compound & case & theory & electron effective mass [m₀] \\
\hline
β-NaFeO2-type lithium indium diselenide & -2% equibiaxial strain in (010) & r²SCAN+rVV10 & 0.25 \\